Simulation summary

* YScO$_3$ (Pnma), +1.5% strain applied along the [100] axis: HSE06 theoretical min. direct gap 6.257 eV, 50th-percentile optical transition energy 10.20 eV